When the (110) surface of Pd3CuGa2 in P4/mmm (8.8 Å film) is calculated with HSE06 hybrid DFT, the work function is 4.77 eV.

We ran DFT (PBEsol) on a neutral missing N atom in U2N2S in P-3m1 (calculated in a cell of 30 atoms) and found that its DOS within ~0.4 eV of E_F is 1.831 states/eV per atom, its spin polarization near E_F is 44.41 %, its total magnetization of the cell is 16.21 μ_B and its maximum spin magnetic moment on a single atom is 1.188 μ_B.

When Pt substituting for Ni in Ni2In3 in P-3m1 (1 in 12) is calculated with DFT (PBEsol), the DOS within ~0.4 eV of E_F is 0.341 states/eV per atom.

When the (110) surface of Hf2MoPd in P4/mmm (9.3 Å film) is calculated with DFT (PBEsol), the surface energy per unit area is 2.25 J m⁻².

We ran PBEsol+DMFT on MnCa2Br6 in C2/m and found that its largest long-lived d-shell local moment in the paramagnetic state is 4.879 μ_B and its instantaneous d-shell moment (maximum over sites) is 4.891 μ_B.

When a neutral Mo vacancy (next to 1 S, 2 Se and 3 Te) in a sheet of Mo2SSeTe2 (36-atom cell) is calculated with DFT-LDA (remark: doubtful: the moment doesn't fit the electron count, so bands are partly filled on this k-mesh), the theoretical largest E_g near the Fermi energy is 0.425 eV and the theoretical ε(lowest unoccupied) − ε(highest occupied) is 0.000 eV.

We ran rVV10 on Ag3CuPt6Ti2 in Cm (remark: doubtful: it includes the strain energy of another functional's geometry) and found that its heat of formation is -0.39 eV/atom.

We ran DFT-LDA on a freestanding sheet of ZrS2Br2 and found that its ionisation energy is 6.34 eV.

We ran HSE06+D3(BJ) on a sheet of IrNiSe4 in C2/m (3 layers) and found that its theoretical E_gap is 0.00 eV.

When Cu3NiCo3 in Fmm2 is calculated with DFT (PBEsol), the volume per atom is 10.8 Å3/atom.

We ran r2SCAN meta-GGA on HfTiCu in P4/mmm and found that its volume per atom is 16.9 Å3/atom.

When GaIn3TeSe3 in Cm is calculated with rev-vdW-DF2, the volume per atom is 30.0 Å3/atom.